{"compound": "InAlSb2", "space_group": "P-4m2", "method": "SevenNet-l3i5 (machine-learned potential)", "mean atomic volume [Å3/atom]": 33.2}
{"compound": "TiZr2O6", "space_group": "Immm", "system": "P = 4 GPa", "method": "MACE-MPA-0 (machine-learned potential)", "mean atomic volume [Å3/atom]": 10.6}